Computed values

chalcopyrite CuBSe₂ in #122 / r2SCAN meta-GGA / electronic permittivity by r2SCAN 8.83
AcGe₃ in #139 / r2SCAN meta-GGA / formation energy -0.41 eV/atom
Gd₃Mg₂AlSi₂O₁₂ in #142 / HSE06 hybrid DFT / calculated band gap 5.26 eV
Ba₄Zn₆As₆O in #115 / r2SCAN+rVV10 / density 6.01 g/cm³ / cohesive energy 3.41 eV/atom
CsTmCdTe3 in Cmcm / G0W0 from r2SCAN, before the exciton (remark: 4f levels left out) / calculated band gap by G0W0, before the exciton 2.89 eV
Pt₆ZnGa₅ in #189, (112̄0) face, slab: large / RPBE / adsorption energy of H by RPBE -0.24 eV / adsorption energy of S by RPBE 0.18 eV / adsorption energy of H less that of S by RPBE -0.42 eV
BaCaBi₆ in #225 / r2SCAN meta-GGA / magnetic moment 0.00 μB/atom
PbBiAl₂O₅F in #84 / r2SCAN meta-GGA / mean surface energy of the equilibrium shape 0.46 J/m² / share of the equilibrium shape on its main form of face 77 % / flatness of the equilibrium shape 1 / elongation of the equilibrium shape 2.22 / sphericity of the equilibrium shape 0.80 / formation energy of a 5 nm particle -2.363 eV per atom
TlGaCl₆ in #2 / r2SCAN+rVV10 / formation energy -1.13 eV/atom
HoPd2Pb in Fm-3m, (110) surface / r2SCAN meta-GGA / surface energy 1.01 J/m2
Fe4AlSi in P3m1 / r2SCAN meta-GGA / magnetic moment 1.45 μB/atom
Ba₂VS₄ in #62 / r2SCAN meta-GGA / formation energy -1.90 eV/atom